We ran r²SCAN+rVV10 on Sb(SH)S (space group Pnma) and found that its formation energy from the elements is -0.28 eV/atom. When CuSnF6 (space group C2/c) is calculated with r2SCAN, the formation energy from the elements is -2.37 eV/atom. We ran r²SCAN+rVV10 on Au2ReCl8 (space group P-1) and found that its formation energy from the elements is -0.58 eV/atom. We ran r²SCAN+rVV10 on Fr2PuBr6 (space group P-3m1) and found that its formation energy from the elements is -1.88 eV/atom. When Y7MnCl12 (space group R-3) is calculated with r²SCAN+rVV10, the formation energy from the elements is -2.14 eV/atom. We ran r2SCAN on BiSc2TaO8 (space group Cmmm) and found that its formation energy from the elements is -2.76 eV/atom. When Ca2AgZn3 (space group Cm) is calculated with r2SCAN, the formation energy from the elements is -0.31 eV/atom. We ran r²SCAN+rVV10 on Rb5AuO2 (space group Cmcm) and found that its formation energy from the elements is -0.85 eV/atom. When ZrV5Mo6 (space group Immm) is calculated with r2SCAN, the formation energy from the elements is -0.04 eV/atom. We ran r2SCAN on Ca9In3N2 (space group P-3m1) and found that its formation energy from the elements is -0.72 eV/atom. When Ce(PO4)Cl (space group C2/m) is calculated with r2SCAN, the formation energy from the elements is -2.85 eV/atom. When Sc2Co5CuB2 (space group P4/mbm) is calculated with r2SCAN, the formation energy from the elements is -0.30 eV/atom. We ran r²SCAN+rVV10 on Rb2Np2SnSe6 (space group C2/m) and found that its formation energy from the elements is -1.41 eV/atom. When LiV3O(PO4)3 (space group P21/m) is calculated with r²SCAN+U, the formation energy from the elements is -2.54 eV/atom. We ran r²SCAN+rVV10 on Se2S (space group P21) and found that its formation energy from the elements is 0.04 eV/atom. We ran r2SCAN on YScZn (space group P4/nmm) and found that its formation energy from the elements is -0.24 eV/atom. We ran r²SCAN+rVV10 on Na2Li3TlBr6 (space group C2/m) and found that its formation energy from the elements is -1.58 eV/atom. When ScZr3C2S2 (space group P3m1) is calculated with r2SCAN, the formation energy from the elements is -1.54 eV/atom. When Li3Ni(CO3)(PO4) (space group P21/m) is calculated with r²SCAN+U, the formation energy from the elements is -2.17 eV/atom. When AgZn2Al (space group R-3m) is calculated with r2SCAN, the formation energy from the elements is 0.00 eV/atom. When CsNa2Gd2(BO3)(PO4)2 (space group Cmcm) is calculated with r2SCAN, the formation energy from the elements is -2.92 eV/atom. When Eu2MnSbO7 (space group Imma) is calculated with r²SCAN+U, the formation energy from the elements is -2.58 eV/atom. We ran r2SCAN on Pd4Te (space group P-421c) and found that its formation energy from the elements is -0.20 eV/atom. We ran r²SCAN+U+rVV10 on (NH4)2CrCl5·H2O (space group Pnma) and found that its formation energy from the elements is -0.93 eV/atom. When C8H8N2OS (space group P-1) is calculated with r²SCAN+rVV10, the formation energy from the elements is -0.14 eV/atom. We ran r2SCAN on LaTaSi3 (space group P63/mmc) and found that its formation energy from the elements is -0.64 eV/atom. We ran r2SCAN on Ti5Ni4Ru (space group P4/mmm) and found that its formation energy from the elements is -0.42 eV/atom. When LaVF5 (space group C2/c) is calculated with r²SCAN+U, the formation energy from the elements is -3.77 eV/atom. We ran r2SCAN on Cs2SrPa2O7 (space group I4/mmm) and found that its formation energy from the elements is -3.27 eV/atom. When La6RhZn (space group I4/mmm) is calculated with r2SCAN, the formation energy from the elements is -0.25 eV/atom. We ran r²SCAN+rVV10 on Fr3Bi2Cl9 (space group P-3m1) and found that its formation energy from the elements is -1.77 eV/atom. When ScHfIrGa (space group P4mm) is calculated with r2SCAN, the formation energy from the elements is -0.78 eV/atom.